ordered Cd0.6Zn0.4Se0.6S0.4 (Cm) by DFT-HSE06 → formation energy -0.79 eV/atom